Calculations on CaCoS2O8 (C2/m) (+1% uniaxial strain along [100]) with MACE-MPA-0 (machine-learned potential) yield an energy relative to the unstrained cell of 0.296 meV/atom and a uniaxial stress, positive in tension of 0.737 GPa.

With DFT (PBEsol), we obtain for Zn3STe2 (C222) (-1.5% biaxial strain in the (001) plane) an energy relative to the unstrained cell of 3.078 meV/atom and a mean in-plane stress, positive in tension of -1.474 GPa.

With SevenNet-l3i5 (machine-learned potential), we obtain for ScRhGe (P-62m) (-1.6% [11-20] uniaxial strain) an energy relative to the unstrained cell of 1.554 meV/atom and a uniaxial stress, positive in tension of -1.847 GPa.

With PET-MAD-S 1.6 (machine-learned potential), we obtain for BaTi2O5 (barium dititanate) (Pnma) (+1.6% strain along [010], no Poisson relaxation) an energy relative to the unstrained cell of 2.424 meV/atom and a uniaxial stress, positive in tension of 3.463 GPa.

With PET-OMAD-S (machine-learned potential), we obtain for La2Ni4Sb2CN (C2/m) (+0.75% [010] uniaxial strain) an energy relative to the unstrained cell of 0.417 meV/atom and a uniaxial stress, positive in tension of 1.107 GPa.

With PET-MAD-S 1.6 (machine-learned potential), we obtain for AgH2OCl (Pmma) ((001)-plane biaxial strain: -2%) an energy relative to the unstrained cell of 1.052 meV/atom and a mean in-plane stress, positive in tension of -0.582 GPa.

With MACE-MPA-0 (machine-learned potential), we obtain for YScN2 (C2/m) (-3% [010] uniaxial strain) an energy relative to the unstrained cell of 13.31 meV/atom and a uniaxial stress, positive in tension of -10.86 GPa.

With MACE-MPA-0 (machine-learned potential), we obtain for Sc3C2Ge (P6_3/mmc) ((11-20)-plane biaxial strain: -1.5%) an energy relative to the unstrained cell of 4.966 meV/atom and a mean in-plane stress, positive in tension of -3.500 GPa.

Calculations on Pb4Sn2S3Se3 (Cm) ((100)-plane biaxial strain: -1%) with DFT (PBEsol) yield an energy relative to the unstrained cell of 1.173 meV/atom and a mean in-plane stress, positive in tension of -0.717 GPa.

Calculations on Sc4SiGeO10 (I-4m2) (strained +1.5% in shear between [110] and [001]) with rigid-ion Morse (force field) yield an energy relative to the unstrained cell of 0.865 meV/atom and a shear stress of 1.448 GPa.

With PET-OMat-S (machine-learned potential), we obtain for MgHgZn2TeSe3 (Cm) ((001)-plane biaxial strain: -1.5%) an energy relative to the unstrained cell of 2.099 meV/atom and a mean in-plane stress, positive in tension of -0.825 GPa.

With rev-vdW-DF2, we obtain for Ag2TeCl6 (R-3) (-0.5% biaxial strain in the (11-20) plane) an energy relative to the unstrained cell of 0.156 meV/atom and a mean in-plane stress, positive in tension of -0.129 GPa.